{"compound": "Sn2Se3 (tin sesquiselenide)", "space_group": "No. 62", "method": "HSE06+D3", "calculated smallest direct band-gap energy Eg,dir [eV]": 0.62, "density ρ [g/cm³]": 6.28, "energy relative to the most stable decomposition products [meV per atom]": 11}
{"compound": "Ba6PdAu2", "space_group": "No. 58", "method": "DFT-r2SCAN", "electron–phonon coupling constant times mean square phonon energy in r2SCAN [meV²]": 10, "electron-phonon-coupling-weighted log-average phonon energy [meV]": 5.8}
{"compound": "TaSb3O7", "space_group": "No. 2", "method": "r²SCAN+rVV10", "ΔHf [eV per atom]": -1.90}
{"compound": "Ho2Sc3Se6(10-1) surface", "space_group": "No. 12", "method": "r²SCAN+rVV10", "work function Φ [eV]": 3.15}
{"compound": "Sr2CuGa", "space_group": "R3m", "method": "DFT-r2SCAN", "density ρ [g/cm³]": 3.84, "energy relative to the most stable decomposition products [meV per atom]": 17, "cohesive energy of the solid [eV per atom]": 2.86, "density of states at the Fermi energy [per eV per atom]": 0.58}
{"compound": "CaAgPO4", "space_group": "Cmcm", "method": "DFT-r2SCAN", "density ρ [g/cm³]": 4.49, "energy relative to the most stable decomposition products [meV per atom]": 21, "cohesive energy of the solid [eV per atom]": 5.20}
{"compound": "ZnSc2O4", "space_group": "No. 227", "method": "r²SCANh", "high-frequency dielectric constant ε∞": 3.92, "lowest optical phonon frequency at Γ [cm-1]": 121, "top of the phonon spectrum at Γ with the LO–TO correction applied [cm-1]": 687}
{"compound": "La2MgTiO6 (lanthanum magnesium titanate)", "space_group": "No. 14", "system": "(010) surface plane", "method": "DFT-r2SCAN", "surface energy σ [J/m²]": 1.26}